Task: estimate the HSE06 on r2SCAN geometries result for an O atom (bonded to 2 In and 2 Ga at 1.90 to 2.21 Å) in low-density amorphous InGaZnO4 (5.24 g/cm³) (defect-free, quenched sample 1) (remark: such values missed their lab check; a learned potential made the glass).
Answer: nuclear quadrupole coupling constant C_Q of ¹⁷O -2.21 MHz

Task: estimate the optB88-vdW//rev-vdW-DF2 result for the dissociation of adsorbed CCO into adsorbed C2 and O on Ru(10-15) (remark: the same calculation in rev-vdW-DF2 missed its lab check).
Answer: forward activation barrier from the adsorbed reactant 1.14 eV

Task: estimate the ωB97M-V/SMD//B3LYP-D4 with 12 explicit outer waters result for the reaction [Ti(OH)4(H2O)2] + HF ⇌ [TiF(OH)3(H2O)2] + H2O in aqueous solution (remark: not checked against measurements, and ωB97M-V/SMD's mean absolute error on binding constants is 1.8 log units).
Answer: log K at 25 °C 7.6 and Δ_rG° at 25 °C -43.3 kJ mol⁻¹

Task: estimate the rev-vdW-DF2 result for an ordered monolayer of the silanetriol C6H8O3Si (O-H* + R-Si(OH)3 → O-Si(OH)2R* + H2O, R = phenyl) on hydroxylated (0001) surface of α-quartz SiO2 (geminal silanols, 9.7 OH/nm²) (3.25 molecules per nm², 2 per cell) (remark: this kind of calculation missed its lab check; such tilts were far too large; the silanes aren't cross-linked).
Answer: average tilt of the tails away from the perpendicular to the surface 33.5 degrees